Formula & Symmetry & System & Functional & Remark & Surface energy per unit area [J m⁻²] \\
\hline
Zr$_2$CSi(100) surface & Pmn2$_1$, #31 & 6.4 Å thick & GGA-PBEsol & - & 1.87 \\
LaIrAl$_2$(11$\bar{2}$0) surface & R3m, #160 & 6.5 Å thick & HISS+SOC & doubtful: it includes the strain energy of another functional's geometry & 1.44 \\